DFT results

| compound | space group | system | theory | remark | result |
|---|---|---|---|---|---|
| indium gallium oxide (amorphous, 1 In per 2 Ga) | - | O atom (bonded to 2 In and 1 Ga; 2.89 Å from the defect) at an O vacancy holding one H (charge +1; as H on metal; the missing O was bonded to 1 In and 2 Ga; nearest metals Ga at 1.9 Å, In at 2.2 Å, Ga at 2.3 Å, Ga at 3.1 Å and Ga at 3.7 Å) | LAK on r2SCAN geometries | such values missed their lab check; a learned potential made the glass | nuclear quadrupole coupling constant C_Q of ¹⁷O 5.80 MHz |
| cation-codoped polar orthorhombic HfO2 containing Mg (3.12% of cation sites) and Ta (6.25% of cation sites) | - | zero stress, one Hf29Ta2MgO64 special quasirandom structure (SQS) | r2SCAN+rVV10 | - | average volume per cation 32.90 Å3; mean polar off-site displacement of the anion sublattice from fluorite 0.283 Å |
| amorphous In-Ga-Zn-O (In:Ga:Zn = 1:1:2) | - | Zn atom (bonded to 4 O; 2.40 Å from the defect) at interstitial H (charge +1; as a hydroxyl; nearest metals Zn at 2.4 Å, Zn at 2.4 Å, Zn at 2.5 Å, In at 2.7 Å and Zn at 2.8 Å) | DFT (r2SCAN) | such values missed their lab check; a learned potential made the glass; includes a lasting rearrangement of the glass | zinc-67 quadrupolar coupling C_Q -19.6 MHz; EFG asymmetry parameter η 0.24 |
| Ta2N | P-3m1 | freestanding [2-1-10]-oriented nanowire, 0.58 nm in diameter,, longitudinal transport at 300 K, one 6-atom Ta4N2 unit per period | DFT (r2SCAN) | not checked against measurements; magnetic here, unlike the bulk, perhaps spuriously | ballistic Landauer conductance at μ − EF = -0.2 eV 3.97 G₀; ballistic Landauer conductance at μ − EF = -0.1 eV 4.00 G₀; ballistic Landauer conductance at μ − EF = +0.1 eV 4.05 G₀; ballistic Landauer conductance at μ − EF = +0.2 eV 4.95 G₀ |
| amorphous In-Ga-Zn-O (In:Ga:Zn = 1:3:6) | - | O atom (bonded to 1 In and 2 Zn at 1.87 to 2.22 Å), pristine, quenched model 5 | r2SCAN with semicore states | such values missed their lab check; a learned potential made the glass | nuclear quadrupole coupling constant C_Q of ¹⁷O 1.85 MHz |
| gas-phase protolysis SiH(N(CH3)2)3 + HBr → SiBr(N(CH3)2)3 + H2 | - | - | PBE0-D3(BJ)//ωB97X-D3(BJ) | - | molar reaction enthalpy ΔrH at T = 298 K -103.3 kJ mol⁻¹ |
| V_O near the a-Al2O3/a-SiO2 interface | - | 0.5 Å into the amorphous SiO2 from interface 1, total charge +2, reaction: H in the O vacancy + H on a nearby anion → the vacancy + H2 | HISS + transition-state theory with a kT/h prefactor | one path at one site in one model; an end point may not be fully relaxed; the products have a lower arrangement; not checked against measurements | log10 of the backward rate constant in s⁻¹, including ZPE correction, at 125 °C 8.4; log10 of the backward rate constant in s⁻¹, including ZPE correction, at 400 °C 10.5 |
| polar orthorhombic (Pca21) Hf0.5Zr0.5O2 with Sr on 6.25% of the cation sites and compensating vacancies on 3.12% of the O sites | - | (001) film at 0% biaxial strain, one quasi-random Hf15Zr15Sr2O62 cell, uniform polarization reversal through the tetragonal structure | HSE06 on r2SCAN+rVV10 geometries | not checked against measurements; the tetragonal structure is distorted; the reversed state isn't stable | kinetic barrier to reach the tetragonal polymorph 26.2 meV per formula unit |